Computed values

When Mn1 S2 (P-3m1) is calculated with rVV10, the orbital magnetic moment of the most magnetic element is 0.002 μ_B.
When the (110) face of Fe1 Ta1 (Pm-3m) (film thickness 6.4 Å) is calculated with r2SCAN (remark: doubtful), the orbital magnetic moment of the most magnetic element is 0.042 μ_B.
When the (0001) surface of CrAl3 (P63/mmc) (4.5 Å film) is calculated with r2SCAN (remark: doubtful), the orbital magnetic moment of the most magnetic element is -0.006 μ_B.
We ran r2SCAN on CoNiAl2 (P4/mmm) (remark: doubtful) and found that its orbital magnetic moment of the most magnetic element is 0.017 μ_B.